Calculated properties

Compound & Space group & Functional & Remark & Formation energy [eV/atom] \\
\hline
hexagonal Zr$_{6}$FeBi$_{2}$ & P-62m, hexagonal & SevenNet-0 (machine-learned potential) & - & -0.34 \\
orthorhombic PdCo$_{2}$PtGe$_{2}$ & Amm2, orthorhombic & MACE-MPA-0 (machine-learned potential) & - & -0.15 \\
tetragonal Bi$_{3}$O$_{4}$I & P4/mmm, tetragonal & LAK & - & -1.34 \\
monoclinic In$_{2}$Al$_{2}$SeS$_{3}$ & C2/m, monoclinic & vdW-DF3-opt2 & doubtful: it includes the strain energy of another functional's geometry & -0.83 \\
orthorhombic Ba$_{2}$Lu$_{2}$O$_{5}$ & Ima2, orthorhombic & r²SCAN & - & -3.41 \\
Pb4HgS5 & I4 & HSE & - & -0.43 \\
cubic Co$_{3}$Ge & Fm-3m, cubic & DFT-LDA & - & -0.09 \\
orthorhombic Pb$_{2}$MgZnS$_{4}$ & Pmmm, orthorhombic & r²SCAN & - & -0.70 \\